Calculated properties

Within r2SCAN meta-GGA, Ca3MgAl8 (R3m, No. 160) is found to have a CIELAB lightness L* of 82, a CIELAB a* (+ red, − green) of 1, a b* value of -3 and a colour coordinate C* (CIELAB) of 3.
Ga4Sn (I4/mmm, No. 139) was studied in r2SCAN meta-GGA, where its CIELAB lightness L* equals 94, its CIELAB a* (+ red, − green) equals 0.00, its b* value equals 0.00 and its colour coordinate C* (CIELAB) equals 0.00.
Within r2SCAN meta-GGA, TaNi6In (P4/mmm, No. 123) is found to have a CIELAB lightness L* of 83, a CIELAB a* (+ red, − green) of 4, a b* value of 5 and a colour coordinate C* (CIELAB) of 6.
Within r2SCAN meta-GGA, ScRh2Sn (P4/mmm, No. 123) is found to have a CIELAB lightness L* of 75, a CIELAB a* (+ red, − green) of -3, a b* value of 0.00 and a colour coordinate C* (CIELAB) of 3.